Simulation summary

NiCoFeMn (Pmmm, #47) | WC | magnetic moment: 0.00 μB/atom; vs expt.: NiCoFeMn (fcc, Fm-3m): saturation moment per atom 0.19 μB (as-cast, not at 0 K)
ordered Cs₁.₅Rb₁.₅Bi (P3m1, #156), (0001) in-plane biaxial strain of -0.8% | vdW-DF2 | calculated electronic band gap: 0.00 eV
C₅H₄O₃ (P2₁/c, #14), at 8 GPa | vdW-DF2 | direction-averaged hole mass mh (harmonic mean): 3.178 m_0
InSe (indium(II) selenide) (C2/m, #12) | HSE06+D3 | calculated electronic band gap: 1.92 eV; vs expt.: InSe (rhombohedral, R3m): band gap 1.32 eV (indirect)
ZrSnS₂Se₂, atomically thin sheet, lattice fixed to that of SnGeS₂Se₂ | PET-OMat-S (machine-learned potential) (remark: without LO-TO splitting) | maximum zone-center phonon frequency (no LO-TO splitting): 331 cm-1
BeMnS2 (I-42d), at 3 GPa | DFT-r2SCAN | calculated electronic band gap: 2.72 eV
Al₃As₂Sb (Immm, #71) | DFT-PBEsol | ΔEf: -0.14 eV per atom
PtZrS₄ (P2/c, #13) | r2SCAN+D3(BJ) | calculated electronic band gap: 1.15 eV